MACE-MPA-0 (machine-learned potential) predicts that LaMn4Al8 (space group I4/mmm, No. 139) (-1.5% (001) biaxial strain) has an average volume per atom of 15.3 Å³/atom.

DFT (PBE) predicts that GaLu3O6 (space group R3, No. 146) has an average volume per atom of 13.0 Å³/atom.

PET-OMat-S (machine-learned potential) predicts that Al2AsSb (space group R3m, No. 160) has an incompressibility of 57 GPa.

SCAN predicts that Nb2Zr2TiN5 (space group R-3m) has an average volume per atom of 11.0 Å³/atom.